Calculated properties

amorphous HfO2/monolayer WS2 stack, O atom (bonded to 2 Hf at 1.97 to 1.98 Å with an angle of 102°; 0.0 Å from the defect's centre; 1.2 Å into the amorphous HfO2 from the interface) at an O dangling bond (backed by two Hf) (charge -1; 1.2 Å into the amorphous HfO2 from the interface) in a stack; HSE06 on HSE06+D3(BJ) geometries (remark: one small model of the interface); IAO-derived net atomic charge q(O) in the ground state -0.78 e
Al2O3 layer on the 4H-SiC(0001) surface, O atom (bonded to 2 Al at 1.71 to 1.77 Å with an angle of 111°; 4.7 Å from the defect's centre; 3.1 Å into the amorphous Al2O3 from the interface at the Si face (0001) of 4H-SiC) at interstitial H (charge -1; 2.9 Å into the amorphous Al2O3 from the interface at the Si face (0001) of 4H-SiC) in a stack; DFT-HSE06 (remark: one small model of the interface; includes a wider rearrangement of the stack); IAO-derived net atomic charge q(O) in the ground state -0.94 e
amorphous InGa3Zn2O8 with an amorphous Al2O3 overlayer, added O atom (bonded to 3 Al at 1.80 to 1.91 Å; 2.8 Å into the amorphous Al2O3 from the interface) at interstitial O (charge -2; 2.8 Å into the amorphous Al2O3 from the interface) in a stack; DFT-HSE06 (remark: one small model of the interface; includes a wider rearrangement of the stack); IAO-derived net atomic charge q(O) in the ground state -0.94 e
amorphous InGaZn4O7 with an amorphous Al2O3 overlayer, O atom (bonded to 2 Al at 1.77 to 1.79 Å and 1 In at 2.09 Å; bonded to the added In; 0.1 Å into the amorphous Al2O3 from the interface) at In on Al's site (charge 0; 0.9 Å into the amorphous Al2O3 from the interface) in a stack; DFT-HSE06 (remark: one small model of the interface); IAO-derived net atomic charge q(O) in the ground state -0.90 e